First-principles data

Compound & System & Method & Remark & Highest temperature of the ALD window (scanned from 50 to 400 °C) [°C] \\
\hline
thermal ALD of Mo on Mo(321) using Mo(N(CH₃)₂)4 and O₃ & doses: 10 Pa for 2 s then 100 Pa for 10 s, with 5 s purges & a mean-field microkinetic model on rev-vdW-DF2 (worse than guessing on published processes) & this model missed its lab check; every site acts as a step edge in the model; the model has no sink for the precursor's carbon, so any that stays limits growth; no sign that the precursor is stable; saturation is unsure, as dense layers rebuild the surface; rests on which adsorbates are assumed to crowd each other; the precursor may go on decomposing, so the real window may end far lower; the film may be impure; by-products leave only because the model's crowding weakens their binding & 400 \\
thermal ALD of Rh on Rh(211) from Rh(C2H4)2(acac), then O2, then H2 & doses: 10 Pa for 2 s then 100 Pa for 10 s then 100 Pa for 10 s, with 5 s purges, acac: acetylacetonate & a mean-field microkinetic model on optB88-vdW//rev-vdW-DF2 (worse than guessing on published processes) & this model missed its lab check; every site acts as a step edge in the model; the model has no sink for the precursor's carbon, so any that stays limits growth; no sign that the precursor is stable; saturation is unsure, as dense layers rebuild the surface & 400 \\